When the reaction C2H4* → CH2CH* + H* on Si-terminated TiSi(210) (axes b < c < a) is calculated with optB88-vdW//rev-vdW-DF2 (remark: not checked against measurements), the reaction energy E_rxn, non-interacting separate adsorbates is -0.14 eV.
We ran PBEsol ΔSCF on r2SCAN+rVV10 geometries on a surface Ru atom (bonded to H and 9 Ru, and to Si of the adsorbate; 0.1 Å above the adsorbate-free surface's top heavy atom; one of 4 alike) beside reacted Si2H6 (split into H2Si2 (on Ru) and 4 × H (on Ru)) on clean Ru(0001) surface (0.99 nm⁻² coverage) (remark: its lab check passed, but had no case like this; other products may be lower) and found that its Ru 3d5/2 core-electron binding energy (CEBE) from EF on a scale anchored to one measured line is 279.62 eV and its Ru 3d5/2 core-level shift with respect to the substrate line is -0.37 eV.
We ran harmonic transition-state theory on r2SCAN+rVV10//rev-vdW-DF2 on C2H5(a) → CH3CH(a) + H(a) on the Pt(111) facet (remark: the same calculation in rev-vdW-DF2 missed its lab check on barriers) and found that its log10(k1/s⁻¹), forward step, T = 200 °C is 6.9, its log10(k1/s⁻¹), forward step, T = 300 °C is 7.9, its log10(k1/s⁻¹), forward step, T = 400 °C is 8.6 and its log10 of the backward rate constant in site⁻¹ s⁻¹ at 300 °C and unit coverages is 6.0.
We ran transition-state theory on ωB97M-V//r2SCAN+rVV10 on the reaction Si3H8 → SiH(SiH3)2* + H* (opening one of the surface's Si-O bonds) on dried amorphous SiO2 with 1.4 × 10¹⁴ free OH/cm² and strained, exposed surface Si (supercell area 1.45 nm², p_gas = 10 Pa) (remark: r2SCAN+rVV10 missed its lab check on sticking probabilities; one patch of a glass that a learned potential made; the product can fall back, so it assumes a further step that takes 1 s; the slab has a lower form) and found that its base-10 logarithm of the per-site net rate in s⁻¹ at 150 °C, assuming no competing reactions is -1.2, its base-10 logarithm of the per-site net rate in s⁻¹ at 250 °C, assuming no competing reactions is -1.2, its base-10 logarithm of the per-site net rate in s⁻¹ at 350 °C, assuming no competing reactions is -1.3 and its base-10 logarithm of the per-site net rate in s⁻¹ at 450 °C, assuming no competing reactions is -1.9.
When CH3C(O)CCCH2* dissociation to CH3CCCCH2* + O* over the Ru/Si-terminated CsCl-type RuSi(110) slab is calculated with optB88-vdW//rev-vdW-DF2 (remark: the same calculation in rev-vdW-DF2 missed its lab check), the activation barrier relative to the adsorbed reactant is 1.10 eV.
We ran r2SCAN+rVV10//rev-vdW-DF2 on CHC* → CH* + C* on Ir(211) (remark: the same calculation in rev-vdW-DF2 missed its lab check) and found that its activation barrier relative to the adsorbed reactant is 1.33 eV.
We ran LAK ΔSCF on r2SCAN geometries on an O atom (neighbours In at 2.03 Å (which has 6 O), In at 2.06 Å (5 O), In at 2.16 Å (6 O)) in amorphous InGaZnO_x (In/Ga/Zn molar ratio 2/1/1) (melt-quench model no. 4, without defects) (remark: not checked against measurements; a learned potential made the glass) and found that its O 1s core-level binding energy shift relative to the O average in the defect-free film is -0.40 eV.
When gaseous GaMe2(iPr) (name: isopropyldimethylgallium) is calculated with binary-encounter-Bethe (BEB) theory on Hartree-Fock orbitals with an ωB97M-V threshold (remark: not checked against measurements), the peak electron-impact total ionization cross section (TICS) is 17.4 Å² and the electron energy at the peak of the ionisation cross section is 74 eV.
When a C atom (bonded to H and C, and to Si and Co of the surface; one of 2 alike) of intact adsorbed C2H2 on bare CoSi2(111), ending in a Si-Co-Si trilayer (coverage 0.91 per nm²) is calculated with r2SCAN on r2SCAN+rVV10 geometries, the ground-state q_Bader(C) is -0.79 e, the final-state partial charge on C from Bader analysis, including the charge of the core hole is -1.46 e and the Bader electron gain ΔN of the adsorbate in response to core ionization (overestimates the transferred charge) is 0.81.
When an N atom (bonded to 5 Ti at 2.05 to 2.17 Å; 3.5 Å from the defect's centre; in the electrode's outer plane) at Al on Hf's site (3.1 Å into the amorphous HfO2 from the electrode's outer plane) in a stack of TiN(001)–amorphous HfO2–TiN(001) junction with O added at an areal density of 5.2 nm⁻² is calculated with r2SCAN (remark: one small model of the interface; the stack has a lower, rebuilt form; includes a wider rearrangement of the stack), the q_Bader(N) in the ground state is -1.67 e.
When the reaction Rh(C2H4)2(Cp)* + O* → Rh(C2H4)2* + cyclo[CH(O)CHCHCHCH]* on Rh(211) is calculated with harmonic transition-state theory on optB88-vdW//rev-vdW-DF2 (remark: the same calculation in rev-vdW-DF2 missed its lab check on barriers; a pose with a barely broken bond is lower; the barrier may be far too high, as the path may not begin at the reactant's lowest pose; only an estimate, as no saddle converged), the log10 of the backward rate constant in site⁻¹ s⁻¹ at 300 °C and unit coverages is 0.4.
When breakdown of CH3NH already adsorbed on tungsten (110) into CH3* and NH* is calculated with optB88-vdW//rev-vdW-DF2 (remark: not checked against measurements), the reaction energy E_rxn, non-interacting separate adsorbates is -1.29 eV.
We ran a collision-limit estimate on CCSD(T)//PBE0-D3(BJ) on the gas-phase reaction Ba(OH)2 → Ba(OH) + OH (remark: not checked against measurements) and found that its common logarithm of an upper bound on the high-pressure-limit rate constant in s⁻¹ at 200 °C is -31.3, its common logarithm of an upper bound on the high-pressure-limit rate constant in s⁻¹ at 300 °C is -22.9 and its common logarithm of an upper bound on the high-pressure-limit rate constant in s⁻¹ at 400 °C is -17.1.
When Nb on Hf's site in HfO2 in Pca21 is calculated with r2SCAN with HSE06 band edges (remark: this method missed its lab check on levels), the ZPL energy for hole capture by the 0 charge state is 3.89 eV, the lattice reorganization energy λ (h⁺ capture, initial q = 0) is 0.94 eV, the average phonon energy for hole capture in charge state 0 is 73 meV, the S (Huang–Rhys, lower bound) for h⁺ capture at q = 0 is 12.9, the classical nonradiative hole-trapping barrier (defect charge 0 before capture) is 2.31 eV and the photoluminescence linewidth at room temperature for recombination of a valence-band hole with the defect in charge state 0 is 0.66 eV.
When the gas-phase reaction CH3CH(OH)CH2NCH2 → CH2CHCH2NCH2 + H2O is calculated with transition-state theory on CCSD(T)//PBE0-D3(BJ) with Lindemann falloff (remark: the same calculation in ωB97M-V missed its lab check on main-group rates), the log10 k (s⁻¹) at 300 °C in 100 Pa N2 is -12.1.
We ran ωB97M-V//ωB97X-D3(BJ) on the gas-phase dissociative ionization e⁻ + GeH2(SMe2) → GeH2 + Me2S⁺ + 2 e⁻ (remark: not checked against measurements) and found that its reaction threshold energy from thermochemistry at 0 K is 9.50 eV.
We ran CCSD(T)//ωB97X-D3(BJ) on gaseous ZrCl2I (name: dichloroiodozirconium) and found that its first vertical ionization energy is 7.82 eV.
When the aqueous reaction SiH3F + H2O2 → H2O + SiH2F(OH) (undissociated molecules at 1 mol/L in pure water, no explicit solvent) is calculated with r2SCAN-D4/SMD//B3LYP-D4 (remark: checked against only a few measurements), the ΔG_rxn at 25 °C is -440.3 kJ/mol.
When interstitial Ti in HfZrO4 in P-1 (an ordered alloy) is calculated with DD-RSH-CAM (remark: a lower state may be missing; this method missed its lab check on levels), the emission linewidth at room temperature for electron capture by the +4 charge state is 0.79 eV.
We ran HISS + transition-state theory with a kT/h prefactor on a Si DB with two Si and one O nearest neighbours near the interface of Si(001)/SiO2/HfO2:Al (0.5 Å into the Si from interface 1, the upper (001) face of Si against SiO2, total charge 0, reaction: Si• + H2 → Si-H + H) (remark: one path at one site in one model; the same calculation in HSE06 missed its lab check) and found that its log10 of the forward rate constant (s⁻¹) from the ZPE-corrected barrier at 125 °C is 3.2 and its log10 of the forward rate constant (s⁻¹) from the ZPE-corrected barrier at 400 °C is 7.4.
We ran scalar-relativistic MP2 on an isolated pair of neutral Se and La atoms (lowest electronic state found, head-on collision, by centre-of-mass energy) (remark: not checked against measurements; less sure, as one determinant describes the pair poorly) and found that its distance of closest approach at 30 eV is 1.508 Å and its distance of closest approach at 1000 eV is 0.684 Å.
When the aqueous equilibrium [Ru(H2O)6]³⁺ + C2H4NO2⁻ ⇌ [Ru(C2H4NO2)(H2O)4]²⁺ + 2 H2O (ligand, in any protonation state: acetohydroxamate) is calculated with PBE0-D3(BJ)/SMD//B3LYP-D4 with no outer waters (remark: the same calculation in ωB97M-V/SMD missed its lab check; the method's mean absolute error on like measurements is 8.8 log units), the common logarithm of the equilibrium binding constant at 25 °C is 34.0.
When iodine transfer from adsorbed Ta(NH3)I2 to the N-terminated ε-TaN(10-11) surface to form adsorbed Ta(NH3)I is calculated with optB88-vdW//rev-vdW-DF2 (remark: the same calculation in rev-vdW-DF2 missed its lab check), the activation barrier relative to the adsorbed reactant is 0.01 eV.
When perovskite (SrTiO3)_8 containing 4 Sr-site La and 4 Ti-site Al (single SQS, relaxed to zero stress) is calculated with LDA (remark: not checked against measurements), the energy with respect to 0.5 SrTiO3 + 0.5 LaAlO3 in their perovskite phases is 47.5 meV per formula unit.